When Bi2PtIr2Te4 (space group P-3m1, No. 164) is calculated with r2SCAN+rVV10, the density is 11.15 g/cc, the energy above the convex hull of competing phases is 67 meV per atom, the cohesion energy is 4.33 eV/atom and the DOS at EF is 0.56 per eV per atom.